First-principles data

HSE06 ΔSCF on r2SCAN+rVV10 geometries predicts that an N atom (in C6H17HfN2; bonded to 2 C and Hf, and to Hf of the surface) of the adsorbed product of the step O-Hf(NEtMe)3* → O-HfH(NEtMe)2* + MeN=CHMe (earlier: Hf(NEtMe)4 binds at O-H and loses NEtMe as HNEtMe) on monoclinic HfO2(-111) hydroxylated to 2.3 bridged and 2.3 terminal OH groups/nm² (adsorbate coverage of 0.76 per nm²) (remark: its lab check passed, but had no case like this; the product may have lower forms) has a core-level N 1s binding energy (from the vacuum level of the adsorbate-free surface, calibrated to one measured line) of 403.08 eV.
HSE06 ΔSCF on r2SCAN+rVV10 geometries gives an N atom (in C9H24HfN3; bonded to 2 C and Hf; one of 3 alike) of the adsorbed product of the step O-H* + Hf(NEtMe)4 → O-Hf(NEtMe)3* + HNEtMe on hydroxylated α-Al2O3(0001), with 15.3 bridging OH per nm² (coverage 0.73 per nm²) (remark: its lab check passed, but had no case like this; the product may have lower forms) a core-level N 1s binding energy (from the vacuum level of the adsorbate-free surface, calibrated to one measured line) of 401.23 eV.
HSE06 ΔSCF on r2SCAN+rVV10 geometries gives a surface N atom (bonded to 3 Al, and to Al of the adsorbate; 0.2 Å above the adsorbate-free surface's top heavy atom; one of 2 alike) beside reacted AlMe2Cl (split into CH3AlCl (on Al and N) and CH3 (on Al)) on clean AlN(10-10) (adsorbate coverage of 1.08 per nm²) (remark: its lab check passed, but had no case like this; other products may be lower) a core-level N 1s binding energy (from the vacuum level of the adsorbate-free surface, calibrated to one measured line) of 401.32 eV and a core-level N 1s binding-energy shift (relative to the substrate's own line) of 0.20 eV.
PBEsol ΔSCF on r2SCAN geometries gives an N atom (bonded to 6 Ti at 2.10 to 2.12 Å; 4.3 Å into the electrode from the electrode's outer plane) in a stack of TiN(001)/a-ZrO2/TiN(001) (+5.2 O/nm²) (remark: atoms' shifts narrowly missed their lab check; one small model of the interface) a core-level N 1s binding energy (from the Fermi level, calibrated to one measured line) of 397.49 eV, a core-level N 1s binding-energy shift (relative to the mean line inside the electrode) of 0.00 eV, an initial-state part of the N 1s shift (relative to the mean line inside the electrode) of 0.00 eV and a final-state (screening) part of the N 1s shift (relative to the mean line inside the electrode) of 0.00 eV.
PBEsol ΔSCF on r2SCAN+rVV10 geometries gives an N atom (in C3H9HfNO; bonded to 2 C and Hf) of the adsorbed product of the step (O)2Hf(NEtMe)2* + H2O → (O)2Hf(NEtMe)(OH)* + HNEtMe (earlier: Hf(NEtMe)4 binds at O-H and loses NEtMe as HNEtMe, then the grafted group loses NEtMe as HNEtMe to another O-H) on non-crystalline SiO2 carrying 4.1 OH per nm² of surface (adsorbate coverage of 0.69 per nm²) (remark: its lab check passed, but had no case like this; one small patch, and a learned potential made the glass; the surface is metastable, as it has a lower form; the product may have lower forms) a core-level N 1s binding energy (from the vacuum level of the adsorbate-free surface, calibrated to one measured line) of 403.53 eV.
HSE06 ΔSCF on r2SCAN+rVV10 geometries predicts that a surface N atom (bonded to 2 H and Si, and to Hf of the adsorbate; donating an H bond to N; level with the adsorbate-free surface's top heavy atom) beside the adsorbed product of the step N-H* + HfCl4 → N-HfCl3* + HCl on amorphous Si3N4 surface with 4.3 NH2 and 4.3 NH groups per nm² (adsorbate coverage of 0.86 per nm²) (remark: its lab check passed, but had no case like this; one small patch, and a learned potential made the glass; the surface is metastable, as it has a lower form; the product may have lower forms) has a core-level N 1s binding energy (from the vacuum level of the adsorbate-free surface, calibrated to one measured line) of 403.32 eV and a core-level N 1s binding-energy shift (relative to the substrate's own line) of 2.25 eV.
RPBE ΔSCF on r2SCAN+rVV10 geometries predicts that θ-TaN(0001), with a full layer of NH in the places of the next N (remark: its lab check passed, but had no case like this; an idealized termination) has a core-level N 1s binding energy (interior line, in the bulk, from the Fermi level, calibrated to one measured line) of 398.02 eV.
RPBE ΔSCF on r2SCAN+rVV10 geometries gives an N atom (bonded to H, C and N) of intact adsorbed 1,2,4-triazole on bare (111)-oriented copper surface (adsorbate coverage of 1.14 per nm²) (remark: its lab check passed, but had no case like this) a core-level N 1s binding energy (from the Fermi level, calibrated to one measured line) of 401.30 eV.
r2SCAN ΔSCF predicts that an N atom (bonded to 5 Ti at 1.89 to 2.33 Å and 1 Al at 2.28 Å; bonded to the added Al; 0.3 Å into the electrode from the electrode's outer plane) at Al on N's site (in the electrode's outer plane) in a stack of monoclinic HfO2(010) between TiN(001) electrodes with 7.5 more O per nm² (remark: atoms' shifts narrowly missed their lab check; one small model of the interface; includes a wider rearrangement of the stack; atoms move off their sites) has a core-level N 1s binding energy (from the Fermi level, calibrated to one measured line) of 397.13 eV and a core-level N 1s binding-energy shift (relative to the mean line inside the electrode without the defect) of 0.07 eV.
r2SCAN ΔSCF on r2SCAN+rVV10 geometries gives an N atom (in C6H18N3Ti; bonded to 2 C and Ti, and to Zn of the surface; one of 2 alike) of reacted Ti(NMe2)4 (split into C6H18N3Ti (on O and Zn) and C2H6N (on Ga)) on bare amorphous InGaZnO4 (coverage 0.86 per nm²) (remark: its lab check passed, but had no case like this; one small patch, and a learned potential made the glass; other products may be lower) a core-level N 1s binding energy (from the vacuum level of the adsorbate-free surface, calibrated to one measured line) of 404.69 eV.
PBEsol ΔSCF on r2SCAN+rVV10 geometries gives an N atom (bonded to 2 C, and to W of the surface) of intact adsorbed 1,2,4-triazole on bare (110)-oriented tungsten surface (adsorbate coverage of 0.88 per nm²) (remark: its lab check passed, but had no case like this) a core-level N 1s binding energy (from the Fermi level, calibrated to one measured line) of 398.36 eV.
r2SCAN ΔSCF on r2SCAN+rVV10 geometries gives an N atom (in C6H18N3Sn; bonded to 2 C and Sn; N-C 1.45 Å, N-Sn 2.06 Å) of reacted Sn(NMe2)4 (split into C6H18N3Sn (on Ru) and C2H6N (on Ru)) on O(2×2)/Ru(0001) surface with hcp-site O at 1/4 ML coverage (adsorbate coverage of 0.99 per nm²) (remark: its lab check passed, but had no case like this; other products may be lower) a core-level N 1s binding energy (from the Fermi level, calibrated to one measured line) of 397.59 eV.